Computed values

| Compound | Space group | Case | Theory | Result |
|---|---|---|---|---|
| Si₂CGe | P3m1, no. 156 | shear strain of +3% between the [11-20] and [1-100] directions | PBE | average nearest-neighbor distance ⟨dNN⟩ 2.054 Å; shortest C–neighbor distance in the first coordination shell 1.901 Å; largest C–ligand distance in the first coordination shell 2.102 Å |
| Sn₂GeTe₆ | - | nanosheet | PBE | average nearest-neighbor distance ⟨dNN⟩ 2.870 Å; separation of the outermost nuclei along the surface normal 3.555 Å; cell length a 6.962 Å; ⟨dNN⟩ (Te site, 3-fold coordination) 2.924 Å |
| HfZr₃Ti₂N₆ | P-3m1, no. 164 | ε = +3% along [11-20], all other strain components zero | PBEsol | average nearest-neighbor distance ⟨dNN⟩ 2.193 Å; shortest N–neighbor distance in the first coordination shell 2.145 Å; largest N–ligand distance in the first coordination shell 2.313 Å |
| HfS₂ (hafnium disulfide) | - | nanosheet, +0.75% in-plane uniaxial strain perpendicular to the shortest lattice vector | PBEsol | average nearest-neighbor distance ⟨dNN⟩ 2.533 Å; separation of the outermost nuclei along the surface normal 2.891 Å; shortest Hf–neighbor distance in the first coordination shell 2.533 Å; largest Hf–ligand distance in the first coordination shell 2.539 Å; in-plane transverse strain -0.134 % |